Calculated properties

| crystal | space group | case | functional | result |
|---|---|---|---|---|
| NiSi (nickel monosilicide) | Pnma, no. 62 | O at a vacancy trap on the Ni sublattice, O adjacent to 3 Si | r2SCAN | minimum O-Si distance 1.74 Å; O offset from the closest perfect-lattice Ni position (a vacancy) 1.16 Å |
| MoSi2 (molybdenum disilicide) | I4/mmm, no. 139 | interstitial oxygen diffusion, highest saddle point for diffusion in the (001) plane, O coordinated by 2 Si and 1 Mo | r2SCAN | minimum O-Si distance 1.68 Å; minimum O-Mo distance 2.04 Å; d(O–nearest ideal Si site) 1.29 Å; O jump distance 1.45 Å |
| CoSi2 (cobalt disilicide) | Fm-3m, no. 225 | O_i center, metastable site, O coordinated by 2 Si, Co host atoms relaxed off their lattice sites, 1.08 Å from nearest ideal Co site | r2SCAN | minimum O-Si distance 1.69 Å |